Simulation summary

| Formula | Symmetry | Theory | Remark | E_mix (ref. Zn₂SnSiO₆ and Mg₂SnSiO₆, both R3) [meV/atom] |
|---|---|---|---|---|
| rhombohedral MgZn₃Sn₂Si₂O₁₂ | R3, #146 | RPBE | doubtful: it includes the strain energy of another functional's geometry | -2.623 |